Computed values

Formula; System; Theory; Remark; n-type Schottky barrier with polarisation pointing away from the interface [eV]; Electron barrier Φe at the interface with positive bound polarization charge [eV]; Hole injection barrier at the electrode from which the polarization points away [eV]; Hole barrier height for polarization directed toward the interface [eV]
a shorted capacitor of tetragonal (P4mm) PbTiO3 (001) between Pt(001) electrodes; 17 cation planes thick, ending in TiO2, fcc Pt strained to fit the film, abrupt single-domain model, with Sn in place of all the outermost cations at its top interface, polarized away from the top interface; spin-polarized r2SCAN+rVV10 on geometries relaxed without spin; the same calculation in HSE06 missed its lab check; 0.72; 0.54; 1.33; 1.50